{"formula": "amorphous HfO2 with 6.7 OH groups/nm²", "case": "surface Hf atom (bonded to 6 O, and to Br of the adsorbate; 3.1 Å below the adsorbate-free surface's top heavy atom) beside intact adsorbed SiBr4, areal coverage of 0.84 per square nanometer", "xc": "r2SCAN ΔSCF on r2SCAN+rVV10 geometries", "remark": "its lab check passed, but had no case like this; one small patch, and a learned potential made the glass; at best metastable, as a reacted form is lower; less sure for a transition metal in a compound", "Hf 4f7/2 binding energy shift relative to the substrate peak [eV]": 0.50, "initial-state component of the Hf 4f7/2 binding energy shift with respect to the substrate line [eV]": 0.53, "final-state component of the Hf 4f7/2 CLS (referenced to the substrate line) [eV]": -0.03}